Simulation summary

alpha-alumina in R3̄c, #167, C_O-Ga_Al, charge +3, spin 1/2, about C1 symmetry, nucleus: O with 3 Al at 1.84 to 1.96 Å and 1 Ga at 1.91 Å, 2.58 Å from the atom with the most spin; r²SCAN on HSE06 geometries; ¹⁷O quadrupole coupling constant: 3.10 MHz; atomic spin population (Voronoi partitioning): 0.052 electrons